Calculated properties

formula & case & theory & remark & result \\
\hline
a-InGaZnO (In:Ga:Zn = 4:1:1) & O atom (bonded to 4 In; to 3 In and 1 Zn without the defect; 2.35 Å from the defect) at an O vacancy with one H 2.6 Å away (charge -1; as H on metal; the missing O was bonded to 3 In and 1 Zn; the metals nearest to the vacant site are Ga at 1.7 Å, In at 1.7 Å, In at 2.5 Å, In at 2.9 Å and Zn at 3.2 Å) & r²SCAN & not checked against measurements; a learned potential made the glass; metals trap two of the electrons, and in HSE06 such forms are almost never as stable as charge +1; without the cell's charged background, about 0.2 eV higher per unit of positive charge; with the core hole its sign may differ & initial-state ΔBE(O 1s) vs. the O mean in the defect-free film -0.14 eV; O 1s binding energy shift in the initial-state approximation, relative to the same atom without the defect -0.21 eV \\
hydroxylated α-cristobalite SiO$_2$(101) (single silanols, 4.9 OH/nm²) & surface O atom (bonded to Si, and to Cu of the adsorbate; 0.2 Å below the adsorbate-free surface's top heavy atom) beside the adsorbed product of the step O-H* + Cu(hfac)2 → O-Cu(hfac)* + Hhfac, coverage 0.61 per nm² & r2SCAN ΔSCF on r2SCAN+rVV10 geometries & its lab check passed, but had no case like this; the product may have lower forms & binding energy E$_b$ of the oxygen 1s level with respect to the vacuum level of the surface without adsorbates (calibrated to one measured line) 536.35 eV; E$_B$(O 1s) − E$_B$(substrate O 1s) -1.62 eV; initial-state contribution to the O 1s core-level shift relative to the substrate peak -0.64 eV; final-state contribution to the O 1s core-level shift relative to the substrate peak -0.98 eV \\